DFT-HSE06 gives a $\mathrm{V_{S}}^{0}$ center (next to 3 Ti) in trigonal SnTiS$_4$ (P-3m1, No. 164) (under -1.2% of biaxial strain in the (0001) plane, 24-atom cell) a calculated maximum gap around the Fermi energy of 0.372 eV, a calculated occupied-unoccupied gap of 0.000 eV, a total spin magnetic moment of the cell of 2 μB and a largest atomic spin magnetic moment of 0.631 μB.

WC gives a (100) slab of tetragonal HfSiS (P4/nmm, No. 129) (8.8 Å film) a work function Φ of 4.5 eV.

PBE+D3(BJ) gives a 2D slab of monoclinic Bi$_5$SbTe$_9$ (Cm, No. 8) (1 layer) an E$_f$ of -0.1 eV atom⁻¹.

DFT-HSE06 gives tetragonal ScYN$_2$ (P4/mmm, No. 123) a calculated bandgap of 1.0 eV.

DFT-HSE06 predicts that a (11-20) slab of trigonal Pb$_3$S$_2$Se (P-3m1, No. 164) (8.4 Å film) has a calculated direct gap E$_g$,dir of 1.888 eV.

rev-vdW-DF2 predicts that 1T-titanium diselenide (P-3m1, No. 164) has an E$_f$ of -1.2 eV atom⁻¹.

DFT (LDA) gives orthorhombic NbTi$_3$HfN$_5$ (Imm2, No. 44) a density of electronic states g(E) within roughly 0.4 eV on either side of the Fermi level of 0.438 states/eV per atom.

r2SCAN+D3(BJ) gives a $\mathrm{Sb_{Te}}$ center in rhombohedral PtTe (R-3m, No. 166) (1 in 14) (remark: doubtful) a ΔE$_{sub}$ of 0.2 eV.

DFT-PBEsol gives TiNbW2Al12 (I4/mmm) a density of electronic states g(E) within roughly 0.4 eV on either side of the Fermi level of 0.322 states/eV per atom.

DFT (LDA) gives a (001) slab of B20 nickel monosilicide (4.5 Å film) a surface energy γ of 1.3 J/m^2.

When ZrO2 (monoclinic, P21/c) is measured, the mean surface energy is 1.9 J/m² (surface enthalpy, derived from calorimetric data). DFT (LDA) gives a (010) slab of monoclinic zirconium oxide (P2$_1$/c, No. 14) (7.9 Å film) (remark: doubtful: it includes the strain energy of another functional's geometry) a surface energy γ of 2.6 J/m^2.

DFT-PBEsol gives trigonal CuAl$_2$ (P-3m1, No. 164) (under +2% of biaxial strain in the (0001) plane ({111} on the underlying cubic axes)) a unit cell dimension a of 2.889 Å and a lattice constant c of 6.089 Å.

vdW-DF predicts that a $\mathrm{V_{Co}}^{0}$ center (4-fold site) in cubic tricobalt tetraoxide (28-atom cell, O-rich) (remark: not the ground state; doubtful: it includes the strain energy of another functional's geometry) has an E$_{form}$ of -1.4 eV.

DFT-PBEsol predicts that a (110) slab of tetragonal HZO (I4$_1$/a, No. 88) (3.6 Å film) has an ionization potential of 6.1 eV.

DFT-PBEsol gives monoclinic PtTiZr$_2$Si$_4$ (Pm, No. 6) (remark: doubtful: the average over energy may be far from the value at the Fermi level itself, and can even change the other way) a density of electronic states g(E) within roughly 0.4 eV on either side of the Fermi level of 0.527 states/eV per atom.

DFT-PBE predicts that ScNbSi2 (Pmn21) has an atomic volume of 17 Å3/atom.